Computed values

Crystal  Space group  Case  Functional  Remark  Result
SrScPt₂In  I4̄m2, No. 119  neutral scandium vacancy defect, 25-atom supercell  DFT-HSE06  -  near-Fermi-level density of states (DOS, window half-width ≈ 0.4 eV) 0.480 states/eV per atom
Y₄Ni₆TlInGe₈  I4̄2m, No. 121  -  DFT-HSE06  -  computed band gap 0.00 eV
AlSnS₂(112̄0) surface  R3̄m, No. 166  5.2 Å slab  DFT-HSE06  doubtful: it includes the strain energy of another functional's geometry  E_surf 0.61 J/m2
PtGaSi  F4̄3m, No. 216  neutral silicon vacancy defect, 48 atoms per supercell, pure elements as reference  r²SCAN+SOC  doubtful: it includes the strain energy of another functional's geometry  defect formation energy 1.12 eV
XA-type Fe₂CoSi  -  neutral silicon vacancy defect, 32-atom supercell  HISS  doubtful: the run may have ended in a false, metastable or unconverged electronic or spin state  near-Fermi-level density of states (DOS, window half-width ≈ 0.4 eV) 0.345 states/eV per atom; spin polarization near the Fermi level -43.02 %; total spin moment ms of the cell 55.01 μ_B; maximum local spin moment 3.235 μ_B
MnFeNi₂(112̄0) surface  R3m, No. 160  7.3 Å slab  DFT-HSE06  doubtful: the result may owe much to the strain of another method's geometry  near-Fermi-level density of states (DOS, window half-width ≈ 0.2 eV) 0.228 states/eV per atom; spin polarization near the Fermi level 19.61 %; maximum local spin moment 4.055 μ_B
SrHfO₃  R3̄c, No. 167  neutral hafnium vacancy defect, 30-atom supercell  DFT-r2SCAN  doubtful: the cell's symmetry or starting geometry may have kept it from a lower structure  average outward displacement of the defect's nearest neighbors 0.142 Å; maximum atomic displacement in the host lattice 0.410 Å
BaAlGaB₂O₇  R3, No. 146  -  mTASK  -  electron effective mass m* 0.68 m_e